{"formula": "Sc3N2", "sg": "#164", "case": "H_{i}⁰ defect, supercell size: 35 atoms, chemical potential limit: Sc-rich", "xc": "r2SCAN meta-GGA", "formation energy E_f [eV]": -0.68}
{"formula": "MgNb2Ir3", "sg": "P4/mmm", "xc": "r2SCAN meta-GGA", "a-axis length [Å]": 2.950, "unit-cell parameter c [Å]": 10.78, "density [g/cm^3]": 13.93, "⟨dNN⟩ [Å]": 2.729, "shortest nearest-neighbor distance [Å]": 2.703}